NbW3Se5Te3 (P3m1), N incorporated on the Se sublattice (site 3 of 5), substitution level 1/15 | r2SCAN+rVV10 | substitutional energy 1.3 eV
Sc2Bi2Se4TeS (C2/m) | DFT-LDA (remark: doubtful: it includes the strain energy of another functional's geometry) | energy relative to the composition-weighted average of Bi4Se4TeS and Sc4Se4TeS in their C2/m forms 28.45 meV per atom
NbW3S7Se (P3m1), I incorporated on the Se sublattice, substitution level 1/4 | rev-vdW-DF2 | substitutional energy 0.1 eV
Mn3Co4Pt intermetallic (P-4m2) | r2SCAN meta-GGA (remark: doubtful) | unit cell dimension a 3.675 Å | cell length c 7.410 Å